Computed values

wurtzite-derived Zn2PN3 by r2SCAN+rVV10, quasi-harmonic to first order → mean linear CTE (300–1000 K, r2SCAN) 6.4 ppm/°C, thermal pressure coefficient αK_T at 300 K calculated with r²SCAN 2.84 MPa/K, r2SCAN Grüneisen parameter γ at 300 K 1.08, r²SCAN orientation-averaged coefficient of linear thermal expansion at 300 K 4.9 ppm/°C
AgIn3As2S2 (P-4m2, No. 115) by r2SCAN+rVV10, quasi-harmonic to first order → mean linear CTE (300–1000 K, r2SCAN) 4.1 ppm/°C, thermal pressure coefficient αK_T at 300 K calculated with r²SCAN 0.64 MPa/K, r2SCAN Grüneisen parameter γ at 300 K 0.43, r²SCAN orientation-averaged coefficient of linear thermal expansion at 300 K 3.6 ppm/°C, linear thermal expansion coefficient along the a axis at 300 K (r2SCAN) 3.9 ppm/°C, linear thermal expansion coefficient along the b axis at 300 K (r2SCAN) 3.9 ppm/°C